Calculated properties

SevenNet-l3i5 (machine-learned potential) predicts that TiWO₅ (space group Pmn2₁, no. 31) has a cell volume per atom of 14 Å³/atom.